Calculated properties

1. tetragonal Ba2YCu3O6 (P4/mmm), (101) surface, ending in CuO over Ba, from the bulk band edges: DFT (r2SCAN) ionization potential (IP) 3.66 eV
2. m-HfO2, Si_Hf-Li_i pair: hybrid DFT (HSE06) metastable (+/0) donor level above the valence band 4.70 eV, metastable donor ionization energy (+/0) 0.98 eV, metastable acceptor ionization energy (0/-) 4.42 eV, metastable (0/-) acceptor level below the conduction band 1.27 eV